With PET-OMat-S (machine-learned potential), we obtain for Ba2ScAsO6 (space group Fm-3m) a volume of 13.3 Å³/atom. Calculations on MoGe (space group P4/nmm) with DFT (r2SCAN) yield a volume of 15.1 Å³/atom. Calculations on SrCa₅O₆ (space group C2/m) (ε_biax = -1% in the (001) plane) with DFT (r2SCAN) yield a volume of 14.1 Å³/atom. With AM05, we obtain for Rb3TeF (space group Pm-3m) a volume of 34.1 Å³/atom.